Simulation summary

amorphous InGaZnO4, O atom (bonded to 2 In and 2 Zn; 2.60 Å from the defect) at an O vacancy holding one H (charge -1; as H on metal; the missing O was bonded to 3 In and 1 Zn; nearest metals Zn at 1.6 Å, In at 2.0 Å, In at 2.3 Å, In at 2.5 Å and Ga at 3.6 Å) / r²SCAN (remark: not checked against measurements; a learned potential made the glass; metals trap two of the electrons, and in HSE06 such forms are almost never as stable as charge +1; without the cell's charged background, about 0.2 eV higher per unit of positive charge; with the core hole its sign may differ) / ΔEB(O 1s, initial state) with respect to the pristine-film O average: 0.22 eV / initial-state O 1s core-level binding energy shift relative to the same atom in the defect-free structure: -0.14 eV